## intermetallic Rh2Pt8Sn [C2/m, no. 12]
r2SCAN results
per-atom electron population of the occupied Sn(5p) states: 2.6
occupied Sn 5p band centre relative to EF: -5.30 eV

## calcium nickel gallium arsenide Ca2Ni3GaAs4 [P-4m2, no. 115]
r2SCAN results
per-atom electron population of the occupied Ni(3d) states: 8.9
occupied Ni 3d band centre relative to EF: -2.09 eV
per-atom electron population of the occupied Ga(4s) states: 1.2
occupied Ga 4s band centre relative to EF: -7.68 eV
per-atom electron population of the occupied Ga(4p) states: 2.2
per-atom electron population of the occupied As(4s) states: 1.7

## Gd2CuZnAs2O2 [P-4m2]
r2SCAN results
per-atom electron population of the occupied O(2p) states: 4.8
occupied O 2p band centre relative to EF: -3.98 eV

## gallium vanadium molybdenum oxide GaVMoO6 [P4_2nm, no. 102]
r²SCAN+U results
per-atom electron population of the occupied Mo(4d) states: 3.4
mean energy of the filled molybdenum 4d states measured from the valence band edge: -4.23 eV
per-atom electron population of the occupied O(2p) states: 4.9
mean energy of the filled oxygen 2p states measured from the valence band edge: -3.42 eV

## barium aluminum niobium oxide Ba2AlNbO6 [R-3m, no. 166]
r2SCAN results
per-atom electron population of the occupied Ba(5p) states: 5.9
mean energy of the filled barium 5p states measured from the valence band edge: -10.66 eV
per-atom electron population of the occupied Al(3p) states: 0.6
mean energy of the filled aluminum 3p states measured from the valence band edge: -3.87 eV
per-atom electron population of the occupied Nb(4d) states: 2.7
mean energy of the filled niobium 4d states measured from the valence band edge: -3.80 eV

## MgMn5O24P6Ti [P1, no. 1]
r²SCAN+U results
per-atom electron population of the occupied Mn(3d) states: 5.0
mean energy of the filled manganese 3d states measured from the valence band edge: -3.30 eV
per-atom electron population of the occupied Ti(3d) states: 1.9
mean energy of the filled titanium 3d states measured from the valence band edge: -5.45 eV
per-atom electron population of the occupied P(3p) states: 1.0
mean energy of the filled phosphorus 3p states measured from the valence band edge: -6.48 eV

## Tl2InGaI4 [P2/m]
r²SCAN+rVV10 results
per-atom electron population of the occupied Tl(6s) states: 2.0
mean energy of the filled thallium 6s states measured from the valence band edge: -5.02 eV
per-atom electron population of the occupied Tl(6p) states: 1.0
per-atom electron population of the occupied In(5s) states: 1.9
mean energy of the filled indium 5s states measured from the valence band edge: -3.13 eV
per-atom electron population of the occupied In(5p) states: 1.0

## C14H10ClN3O4 [P-1, no. 2]
r²SCAN+rVV10 results
per-atom electron population of the occupied N(2p) states: 3.1
mean energy of the filled nitrogen 2p states measured from the valence band edge: -6.85 eV
per-atom electron population of the occupied Cl(3p) states: 5.1
mean energy of the filled chlorine 3p states measured from the valence band edge: -3.23 eV

## Y2Ni3RuGa4 [P-4m2]
r2SCAN results
per-atom electron population of the occupied Ga(4s) states: 1.2
occupied Ga 4s band centre relative to EF: -6.85 eV
per-atom electron population of the occupied Ga(4p) states: 2.3
occupied Ga 4p band centre relative to EF: -2.95 eV

## iron aluminum silicide Fe3Al2Si [P-3m1, no. 164]
r2SCAN results
per-atom electron population of the occupied Fe(3d) states: 7.1
occupied Fe 3d band centre relative to EF: -1.76 eV
per-atom electron population of the occupied Al(3p) states: 2.3
occupied Al 3p band centre relative to EF: -4.42 eV
per-atom electron population of the occupied Si(3p) states: 2.9
occupied Si 3p band centre relative to EF: -4.74 eV

## intermetallic Y5Co2Zn [I4/mcm, no. 140]
r2SCAN results
per-atom electron population of the occupied Y(4d) states: 2.2
occupied Y 4d band centre relative to EF: -1.54 eV
per-atom electron population of the occupied Co(3d) states: 7.9
occupied Co 3d band centre relative to EF: -1.99 eV
per-atom electron population of the occupied Zn(3d) states: 9.9
occupied Zn 3d band centre relative to EF: -7.04 eV

## strontium iron fluoride Sr2FeF7 [P2_1/c, no. 14]
r²SCAN+U results
per-atom electron population of the occupied Fe(3d) states: 5.5
mean energy of the filled iron 3d states measured from the valence band edge: -4.82 eV
per-atom electron population of the occupied F(2p) states: 5.7
mean energy of the filled fluorine 2p states measured from the valence band edge: -1.48 eV

## OSSb2Sr5 [P4/mmm, no. 123]
r²SCAN+rVV10 results
per-atom electron population of the occupied S(3p) states: 5.4
mean energy of the filled sulfur 3p states measured from the valence band edge: -2.51 eV

## barium chromium hafnium oxide Ba3CrHf2O9 [C2/m, no. 12]
r²SCAN+U results
per-atom electron population of the occupied Ba(5p) states: 5.9
mean energy of the filled barium 5p states measured from the valence band edge: -10.61 eV
per-atom electron population of the occupied Cr(3d) states: 3.9
mean energy of the filled chromium 3d states measured from the valence band edge: -2.86 eV
per-atom electron population of the occupied Hf(5d) states: 1.8
mean energy of the filled hafnium 5d states measured from the valence band edge: -3.20 eV

## thorium rhodium silicide ThRhSi3 [I4mm, no. 107]
r2SCAN results
per-atom electron population of the occupied Si(3p) states: 2.6
occupied Si 3p band centre relative to EF: -4.18 eV

## Pd3PtB [Immm]
r2SCAN results
per-atom electron population of the occupied Pd(4d) states: 9.3
occupied Pd 4d band centre relative to EF: -2.71 eV
per-atom electron population of the occupied Pt(5d) states: 8.9
occupied Pt 5d band centre relative to EF: -3.52 eV
per-atom electron population of the occupied B(2p) states: 2.3
occupied B 2p band centre relative to EF: -5.37 eV